Crystal; Space group; Case; Functional; Result
LiAlVF6; No. 149; -; r²SCAN+U; volumetric mass density 3.63 g/cc
GdAuBi; No. 216; -; r2SCAN; total magnetic moment per atom 0.00 μB per atom
Y4Sn3; I-43d; -; HSE06; HSE06 band gap 0.00 eV
Cs2Au2Bi; P-3m1; start: r²SCAN; GW (G0W0 from r²SCAN); computed band gap E_g 2.05 eV
MgAu3; No. 139; -; r2SCAN; "exothermicity of the N2 uptake reaction 0.00 eV per molecule; N2 mass uptake (step 1) 0.0 %"
Sc2CoNi3Si4; No. 115; -; r2SCAN; "volumetric mass density 5.30 g/cc; atomization energy per atom 5.33 eV atom⁻¹; total DOS at the Fermi energy 0.532 per eV per atom"
LaAu2ZnSi; No. 107; -; r2SCAN; "volumetric mass density 10.37 g/cc; atomization energy per atom 4.04 eV atom⁻¹; total DOS at the Fermi energy 0.34 per eV per atom"
Li4Zn3O5; No. 119; -; PBE; computed E_g^dir 1.73 eV
Na2Ca3Sb4; No. 2; -; r²SCAN+rVV10; computed band gap E_g 0.37 eV
CsSnICl2; No. 127; -; HSE06; total magnetic moment per atom 0.00 μB per atom
CsV2HS2; P4/mmm; -; r²SCAN+rVV10; total magnetic moment per atom 0.00 μB per atom
defect stannite ZnIn2Se4; -; -; r2SCAN; total magnetic moment per atom 0.00 μB per atom